At the optB88-vdW//rev-vdW-DF2 level, the reaction Ir(MeCp)(chd)* → Ir(chd)* + (MeCp)* on Ir(211) precovered with 7.7 O per nm² (1.82 nm² cell, chd: 1,3-cyclohexadiene) (remark: the same calculation in rev-vdW-DF2 missed its lab check on clean surfaces' barriers; an adsorbate's ring lies on the surface, and has nearly left its metal; an adsorbed state may be short-lived) shows an activation barrier relative to the adsorbed reactant of 0.01 eV.
At the optB88-vdW//rev-vdW-DF2 level, AlH2F* → AlH2* + F* on Al/Ru-terminated RuAl(110) (remark: the same calculation in rev-vdW-DF2 missed its lab check; the top lies below the separated reactants or products) shows an activation barrier relative to the adsorbed reactant of 1.39 eV and an Ea,app (from the gas-phase reactant) of -2.21 eV.